{"formula": "InGaS3", "sg": "Cmc21", "case": "S on In's site", "xc": "r²SCAN+rVV10 with HSE06 band edges", "transition level above valence band (0/-1) [eV]": 1.39, "transition level below conduction band (0/-1) [eV]": 1.39}
{"formula": "K₄GeSe₄", "sg": "P4̄3n", "case": "Al_Ge, Wyckoff 6c, x = 0.25, y = 0.5, z = 0", "xc": "r²SCAN+rVV10 with HSE06 band edges", "transition level above valence band (+1/0) [eV]": 0.51, "transition level below conduction band (+1/0) [eV]": 2.72, "transition level above valence band (0/-1) [eV]": 0.98, "transition level below conduction band (0/-1) [eV]": 2.25}
{"formula": "Ca₂Ge₇O₁₆", "sg": "P4̄b2", "case": "Sb_Ge, 8i position, fractional coordinates 0.07, 0.19, 0.49", "xc": "r²SCAN with HSE06 band edges", "remark": "further charges may be stable", "transition level above valence band (+1/-1) [eV]": 3.73, "transition level below conduction band (+1/-1) [eV]": 1.33}
{"formula": "CsAg₅Te₃", "sg": "P4₂/mnm", "case": "Cd_Ag, 4g site at (0.18, 0.82, 0)", "xc": "HSE06", "transition level above valence band (+1/0) [eV]": 0.51, "transition level below conduction band (+1/0) [eV]": 0.01}
{"formula": "HgGa₄As₄Se", "sg": "R3m", "case": "V_Hg", "xc": "r²SCAN+rVV10 with HSE06 band edges", "transition level above valence band (0/-1) [eV]": 0.02, "transition level below conduction band (0/-1) [eV]": 0.96, "transition level above valence band (-1/-2) [eV]": 0.10, "transition level below conduction band (-1/-2) [eV]": 0.89}
{"formula": "Sr₂GaSiP", "sg": "P2₁/m", "case": "V_Si", "xc": "r²SCAN+rVV10 with HSE06 band edges", "remark": "further charges may be stable", "transition level above valence band (+2/+1) [eV]": 0.39, "transition level below conduction band (+2/+1) [eV]": 0.05, "transition level above valence band (+1/0) [eV]": 0.43, "transition level below conduction band (+1/0) [eV]": 0.01}
{"formula": "CaGa₂P₂", "sg": "P6₃/mmc", "case": "O_P", "xc": "r²SCAN with HSE06 band edges", "remark": "further charges may be stable", "transition level above valence band (0/-1) [eV]": 0.01, "transition level below conduction band (0/-1) [eV]": 0.75, "transition level above valence band (-1/-3) [eV]": 0.33, "transition level below conduction band (-1/-3) [eV]": 0.43}
{"formula": "ZrCuSiAs-type LaZnAsO", "sg": "P4/nmm", "case": "As on O's site", "xc": "r²SCAN with HSE06 band edges", "remark": "further charges may be stable", "transition level above valence band (+1/-1) [eV]": 0.55, "transition level below conduction band (+1/-1) [eV]": 0.76}
{"formula": "zinc blende GaAs", "sg": "F4̄3m", "case": "As_Ga–S_As center", "xc": "r²SCAN", "remark": "at or just beyond a band edge in HSE06", "transition level above valence band (+1/-1) [eV]": 1.17}
{"formula": "BeGeP₂", "sg": "I4̄2d", "case": "V_Ge", "xc": "r²SCAN with HSE06 band edges", "remark": "further charges may be stable", "transition level above valence band (+2/+1) [eV]": 0.05, "transition level below conduction band (+2/+1) [eV]": 1.56, "transition level above valence band (+1/0) [eV]": 0.40, "transition level below conduction band (+1/0) [eV]": 1.21}
{"formula": "high-temperature clinoenstatite (MgSiO3)", "sg": "C2/c", "case": "Si on Mg's site, site 4e at 0 0.1 0.25", "xc": "r²SCAN with HSE06 band edges", "remark": "further charges may be stable", "transition level above valence band (+2/+1) [eV]": 4.52, "transition level below conduction band (+2/+1) [eV]": 2.06, "transition level above valence band (+1/0) [eV]": 4.64, "transition level below conduction band (+1/0) [eV]": 1.94}
{"formula": "Ag2ZnSnS4", "sg": "I-4", "case": "Ag vacancy, site 2c at 0 0.5 0.25", "xc": "HSE06", "transition level above valence band (+1/0) [eV]": 0.07, "transition level below conduction band (+1/0) [eV]": 1.56, "transition level above valence band (0/-1) [eV]": 0.08, "transition level below conduction band (0/-1) [eV]": 1.55}